When MgLa2CoAg (P4/mmm) is calculated with MACE-MPA-0 (machine-learned potential), the elastic constant C44 is 14.01 GPa, the Poisson's ratio (Hill average) is 0.324, the longitudinal speed of sound in a polycrystal is 3.216 km/s, the transverse speed of sound in a polycrystal is 1.642 km/s and the elastic Debye temperature is 181.7 K.
When Fe2Co2Sn (R-3m) is calculated with GGA-PBEsol, the elastic constant C44 is 64.53 GPa, the Poisson's ratio (Hill average) is 0.330, the longitudinal speed of sound in a polycrystal is 5.455 km/s, the transverse speed of sound in a polycrystal is 2.745 km/s and the elastic Debye temperature is 395.0 K.
We ran PET-OMat-S (machine-learned potential) on CaRhCoP2 (I-4m2) and found that its elastic constant C44 is 79.25 GPa, its Poisson's ratio (Hill average) is 0.256, its longitudinal speed of sound in a polycrystal is 5.845 km/s, its transverse speed of sound in a polycrystal is 3.346 km/s and its elastic Debye temperature is 448.1 K.
We ran MACE-MPA-0 (machine-learned potential) on YLuIn2Al4 (P4/mmm) and found that its elastic constant C44 is 51.73 GPa, its Poisson's ratio (Hill average) is 0.228, its longitudinal speed of sound in a polycrystal is 4.474 km/s, its transverse speed of sound in a polycrystal is 2.656 km/s and its elastic Debye temperature is 318.4 K.
When InGa2 (I4/mmm) (in the InSn2 lattice) is calculated with GGA-PBEsol, the elastic constant C44 is -3.92 GPa.
We ran MACE-MPA-0 (machine-learned potential) on SrAu2Al2 (P4/nmm) and found that its elastic constant C44 is 28.73 GPa, its Poisson's ratio (Hill average) is 0.326, its longitudinal speed of sound in a polycrystal is 3.576 km/s, its transverse speed of sound in a polycrystal is 1.819 km/s and its elastic Debye temperature is 217.2 K.
We ran SevenNet-l3i5 (machine-learned potential) on Cu3Se2 (R32) and found that its elastic constant C44 is 18.86 GPa, its Poisson's ratio (Hill average) is 0.355, its longitudinal speed of sound in a polycrystal is 3.806 km/s, its transverse speed of sound in a polycrystal is 1.806 km/s and its elastic Debye temperature is 235.3 K.
We ran GGA-PBEsol on MgPd2Ga (Fm-3m) and found that its elastic constant C44 is 71.84 GPa and its Poisson's ratio (Hill average) is 0.398.
We ran GGA-PBEsol on B2 TiRu (Pm-3m) and found that its elastic constant C44 is 93.81 GPa, its Poisson's ratio (Hill average) is 0.286, its longitudinal speed of sound in a polycrystal is 6.684 km/s, its transverse speed of sound in a polycrystal is 3.658 km/s and its elastic Debye temperature is 502.5 K.
When Al2PAs (R-3m) is calculated with GFN1-xTB (tight binding), the elastic constant C44 is 18.81 GPa, the Poisson's ratio (Hill average) is 0.316, the Vickers hardness (empirical estimate) is 3.416 GPa, the longitudinal speed of sound in a polycrystal is 5.395 km/s, the transverse speed of sound in a polycrystal is 2.799 km/s and the elastic Debye temperature is 328.1 K.
We ran PET-MAD-S 1.6 (machine-learned potential) on Hf2Se (P63/mmc) and found that its elastic constant C44 is 89.17 GPa, its Poisson's ratio (Hill average) is 0.245, its longitudinal speed of sound in a polycrystal is 4.019 km/s, its transverse speed of sound in a polycrystal is 2.335 km/s and its elastic Debye temperature is 280.2 K.
We ran PET-OMat-S (machine-learned potential) on Zr3MoSe6 (R-3) and found that its elastic constant C44 is 63.53 GPa, its Poisson's ratio (Hill average) is 0.253, its longitudinal speed of sound in a polycrystal is 4.541 km/s, its transverse speed of sound in a polycrystal is 2.612 km/s and its elastic Debye temperature is 305.9 K.
When CoAuCuSn3 (P-3m1) is calculated with MACE-MPA-0 (machine-learned potential), the elastic constant C44 is 37.60 GPa, the Poisson's ratio (Hill average) is 0.340, the longitudinal speed of sound in a polycrystal is 3.679 km/s, the transverse speed of sound in a polycrystal is 1.812 km/s and the elastic Debye temperature is 224.0 K.
We ran PET-OMat-S (machine-learned potential) on TaMn4Mo5 (P4/mmm) and found that its elastic constant C44 is 63.11 GPa, its Poisson's ratio (Hill average) is 0.345, its longitudinal speed of sound in a polycrystal is 4.963 km/s, its transverse speed of sound in a polycrystal is 2.413 km/s and its elastic Debye temperature is 333.5 K.
When Ta2WAl (P4/mmm) is calculated with PET-MAD-S 1.6 (machine-learned potential), the elastic constant C44 is 88.37 GPa, the Poisson's ratio (Hill average) is 0.309, the longitudinal speed of sound in a polycrystal is 4.431 km/s, the transverse speed of sound in a polycrystal is 2.331 km/s and the elastic Debye temperature is 303.8 K.
We ran PET-OMat-S (machine-learned potential) on Sc3CoAg2 (P4/mmm) and found that its elastic constant C44 is 45.26 GPa, its Poisson's ratio (Hill average) is 0.334, its longitudinal speed of sound in a polycrystal is 4.651 km/s, its transverse speed of sound in a polycrystal is 2.323 km/s and its elastic Debye temperature is 292.9 K.
We ran PET-MAD-S 1.6 (machine-learned potential) on CdIn4Sb4Se (R3m) and found that its elastic constant C44 is 16.69 GPa, its Poisson's ratio (Hill average) is 0.305, its longitudinal speed of sound in a polycrystal is 3.521 km/s, its transverse speed of sound in a polycrystal is 1.864 km/s and its elastic Debye temperature is 191.7 K.
We ran MACE-MPA-0 (machine-learned potential) on ScMn2Al4 (I4/mmm) (in the ScMn2Ga4 lattice) and found that its elastic constant C44 is 49.82 GPa, its Poisson's ratio (Hill average) is 0.201, its longitudinal speed of sound in a polycrystal is 6.242 km/s, its transverse speed of sound in a polycrystal is 3.821 km/s and its elastic Debye temperature is 504.7 K.
When ScAgZn6 (P4/mmm) is calculated with SevenNet-0 (machine-learned potential) (remark: doubtful: it relaxed to a cell whose proportions differ from the given one's by over 8%), the elastic constant C44 is 11.91 GPa, the Poisson's ratio (Hill average) is 0.433, the longitudinal speed of sound in a polycrystal is 3.709 km/s, the transverse speed of sound in a polycrystal is 1.279 km/s and the elastic Debye temperature is 171.1 K.
We ran MACE-MPA-0 (machine-learned potential) on Ce2Rh3Al (R-3m) and found that its elastic constant C44 is 23.12 GPa and its Poisson's ratio (Hill average) is 0.354.
When HoSb2O4Cl (P4/mmm) is calculated with SevenNet-0 (machine-learned potential), the elastic constant C44 is 12.66 GPa, the Poisson's ratio (Hill average) is 0.316, the longitudinal speed of sound in a polycrystal is 4.128 km/s, the transverse speed of sound in a polycrystal is 2.141 km/s and the elastic Debye temperature is 283.5 K.
When Mg4STe3 (R3m) is calculated with MACE-MPA-0 (machine-learned potential), the elastic constant C44 is 11.26 GPa, the Poisson's ratio (Hill average) is 0.350, the longitudinal speed of sound in a polycrystal is 4.260 km/s, the transverse speed of sound in a polycrystal is 2.045 km/s and the elastic Debye temperature is 216.9 K.
When BaCaAg2As2 (P-3m1) is calculated with GGA-PBEsol, the elastic constant C44 is 31.57 GPa, the Poisson's ratio (Hill average) is 0.255, the longitudinal speed of sound in a polycrystal is 4.023 km/s, the transverse speed of sound in a polycrystal is 2.307 km/s and the elastic Debye temperature is 264.3 K.
We ran MACE-MPA-0 (machine-learned potential) on Ag5Au2 (I4/mmm) and found that its elastic constant C44 is 38.07 GPa, its Poisson's ratio (Hill average) is 0.374, its longitudinal speed of sound in a polycrystal is 3.214 km/s, its transverse speed of sound in a polycrystal is 1.441 km/s and its elastic Debye temperature is 184.6 K.
When CsSrBi (P4/nmm) (at 3 GPa) is calculated with SevenNet-l3i5 (machine-learned potential), the elastic constant C44 is 2.15 GPa and the Poisson's ratio (Hill average) is 0.405.
We ran MACE-MPA-0 (machine-learned potential) on CrTi2MoN4 (R3m) and found that its elastic constant C44 is 128.8 GPa, its Poisson's ratio (Hill average) is 0.333, its longitudinal speed of sound in a polycrystal is 7.715 km/s, its transverse speed of sound in a polycrystal is 3.857 km/s and its elastic Debye temperature is 608.1 K.
We ran PET-OMat-S (machine-learned potential) on Ga4AlBAs6 (P3m1) (in the Ga4AlBP6 lattice) and found that its elastic constant C44 is 30.89 GPa, its Poisson's ratio (Hill average) is 0.350, its longitudinal speed of sound in a polycrystal is 5.621 km/s, its transverse speed of sound in a polycrystal is 2.696 km/s and its elastic Debye temperature is 336.6 K.
We ran MACE-MPA-0 (machine-learned potential) on Co4Pt3 (I4/mmm) (remark: doubtful: the cell is unstable against strain in DFT) and found that its elastic constant C44 is 121.2 GPa, its Poisson's ratio (Hill average) is 0.308, its longitudinal speed of sound in a polycrystal is 5.084 km/s, its transverse speed of sound in a polycrystal is 2.676 km/s and its elastic Debye temperature is 376.9 K.
We ran PET-MAD-S 1.6 (machine-learned potential) on cristobalite-like GeSe2 (I-42d) and found that its elastic constant C44 is 23.22 GPa, its Poisson's ratio (Hill average) is 0.225, its longitudinal speed of sound in a polycrystal is 2.978 km/s, its transverse speed of sound in a polycrystal is 1.773 km/s and its elastic Debye temperature is 192.3 K.
When InAl2N2P (P3m1) is calculated with PET-OMAD-S (machine-learned potential), the elastic constant C44 is 46.88 GPa, the Poisson's ratio (Hill average) is 0.323, the Vickers hardness (empirical estimate) is 7.289 GPa, the longitudinal speed of sound in a polycrystal is 6.663 km/s, the transverse speed of sound in a polycrystal is 3.407 km/s and the elastic Debye temperature is 459.1 K.
We ran MACE-MPA-0 (machine-learned potential) on Rh2CoAl3 (P4/mmm) and found that its elastic constant C44 is 120.1 GPa, its Poisson's ratio (Hill average) is 0.272, its longitudinal speed of sound in a polycrystal is 6.829 km/s, its transverse speed of sound in a polycrystal is 3.820 km/s and its elastic Debye temperature is 539.7 K.
We ran r²SCAN on ordered Al0.5In0.5S (R-3m) (in the ScInS2 lattice) and found that its elastic constant C44 is 15.66 GPa, its Poisson's ratio (Hill average) is 0.296, its longitudinal speed of sound in a polycrystal is 4.147 km/s, its transverse speed of sound in a polycrystal is 2.232 km/s and its elastic Debye temperature is 262.0 K.